Calculations on the etch step CH3F(g) → CH3 (on 1 O) + F (on 2 Zr) (CH3F breaking its C-F bond) on bare monoclinic ZrO2(001) (1.07 nm² cell) with r2SCAN+rVV10 (remark: the surface is metastable, as it has a lower form) yield a scissile F–C bond length in the transition structure of 2.01 Å and a TS imag. freq. (lower limit) of 529 1/cm.

With r2SCAN+rVV10, we obtain for a slab model of the orthorhombic Pbcn HfO$_2$ (111) surface (free-standing, 5 cation layers) (indexed on a 4.9 × 5.7 × 5.2 Å cell, at -3% biaxial strain, bare) (remark: not checked against measurements; it may have no barrier to the lower form; only metastable) a mean QTAIM charge of the cations in cation plane 1 from the surface with the higher vacuum level of 2.61 e, a mean QTAIM charge of the cations in cation plane 2 from the surface with the higher vacuum level of 2.66 e, a mean QTAIM charge of the cations in cation plane 3 from the surface with the higher vacuum level of 2.66 e, a mean QTAIM charge of the cations in cation plane 4 from the surface with the higher vacuum level of 2.66 e and a mean QTAIM charge of the cations in cation plane 5 from the surface with the higher vacuum level of 2.62 e.

With G0W0@ωB97X-D3(BJ)//ωB97X-D3(BJ), we obtain for gaseous TaMe3 (name: trimethyltantalum) (remark: not checked against measurements; a ground state's spin is unsure; spin-contaminated) an electron binding energy of occupied level 1, numbered downward from the highest with degenerate levels taken together of 6.2 eV, an electron binding energy of occupied level 2, numbered downward from the highest with degenerate levels taken together of 10.0 eV, an electron binding energy of occupied level 3, numbered downward from the highest with degenerate levels taken together of 11.2 eV, an electron binding energy of occupied level 4, numbered downward from the highest with degenerate levels taken together of 13.9 eV, an electron binding energy of occupied level 5, numbered downward from the highest with degenerate levels taken together of 14.2 eV and an electron binding energy of occupied level 6, numbered downward from the highest with degenerate levels taken together of 21.7 eV.

Calculations on the band of the bend of OH bonded to Hf and In (one mode per cell) at the reacting site after the step Hf-O-H* + InMe3 → Hf-O-InMe2* + CH4 (earlier: HfCl4 binds at O-H and loses Cl as HCl, then H2O replaces the grafted group's Cl with OH, releasing HCl (three times)) on α-cristobalite SiO2(101) with 4.9 single silanols per nm² (1.6 nm² cell) with DFT-PBEsol (remark: not checked against measurements; noisy force constants; the product may have lower forms; rough, from few k-points) yield an infrared band strength per cell, summed over the two in-plane axes of 26 km/mol.